Simulation summary

MoCl5 adsorbed on bare rutile-phase SnO2(110), coverage 0.78 per nm², reacted: split into MoCl3 (on O and Sn) and 2 × Cl (on Sn), 2 Mo-Cl bonds opened | HSE06-D3//r²SCAN+rVV10 (remark: not checked against measurements; depends on the slab's thickness; other products may be lower) | energy of reactive adsorption from the gas phase, negative for exothermic adsorption: -3.99 eV
β-Ga2O3, nitrogen-tin pair (N_O–Sn_Ga), most favourable atomic arrangement for each defect charge | DD-r²SCAN (remark: not checked against measurements) | lowest principal elastic dipole moment at charge 0 (positive sign: defect expands the lattice): 9.6 eV | P2 (q = 0), elastic dipole tensor eigenvalue with P1 ≤ P2 ≤ P3 (positive for expansion): 11.0 eV | elastic dipole tensor, max. principal value (q = 0, > 0 for expansion): 12.1 eV
CuAl2 (I4/mcm, #140), Sn randomly substituted for Al, 6.2 defects per 100 lattice sites, i.e. 9% of the Al sublattice | PBEsol | g(EF), electronic density of states per atom at the Fermi level: 0.32 states/(eV atom)
an α-In2Se3-type monolayer of GaInTe3 (Te-Ga-Te-In-Te from the bottom), the polar form is the one with its fourfold metal below, in a form with the polarity reversed, on its own relaxed lattice | PBEsol (remark: not checked against measurements; the gap closes away from the polar form, so it's sensitive to the k-mesh) | energy measured from that of the polar configuration: 282.07 meV per 5-atom cell
hydroxylated α-Al2O3(0001) slab bearing 15.3 bridging OH per square nanometer of surface, band of the bend of OH bonded to two Al and Mo (one mode per cell) at the reacting site before the step O-H* + (O)2MoF4* → (O)3MoF3* + HF (earlier: MoF6 binds at O-H and loses F as HF, then the grafted group loses F as HF to another O-H), cell area 1.4 nm² | r²SCAN+rVV10 (remark: less sure, as it couples to atoms that were held) | relative contribution of the named vibration to the band: 61 %
amorphous In-Ga oxide (In:Ga = 1:2), O atom (bonded to 3 Ga; 2.48 Å from the defect) at interstitial H (charge +1; as a hydroxyl; nearest metals Ga at 2.3 Å, Ga at 2.4 Å, In at 2.8 Å, Ga at 3.0 Å and Ga at 3.0 Å) | LAK on r²SCAN geometries (remark: such values missed their lab check; a learned potential made the glass; the sign means little, as η is near 1) | electric quadrupole coupling constant C_Q of the O-17 nucleus: 5.00 MHz
F/Mo(100) at a coverage of 2.5 atoms/nm², recoil ejection of MoF from the surface, whole MoF group kicked away from the surface along its normal, ligands shared with neighbours included, 9 Mo-Mo and 1 F-Mo surface bonds, Mo 1.67 Å below the topmost atom, 0.79 nm² slab cell at 0 K, single trajectory, 7.908 eV recoil | r²SCAN molecular dynamics | maximum displacement magnitude among slab atoms when the MoF has just cleared the surface: 0.44 Å
layer of Rh adatoms on the Rh(100) surface, surface cell area 1.16 nm² | rev-vdW-DF2 (remark: lies above a mixture of thinner and denser layers in rev-vdW-DF2) | Φ(θ = 8.6 nm⁻²): 5.09 eV | Bader net charge per adsorbed species (mean) at 8.6/nm²: -0.05 e | Φ(θ = 10.3 nm⁻²): 5.11 eV | Bader net charge per adsorbed species (mean) at 10.3/nm²: -0.05 e | Φ(θ = 12.0 nm⁻²): 5.21 eV | Bader net charge per adsorbed species (mean) at 12.0/nm²: -0.04 e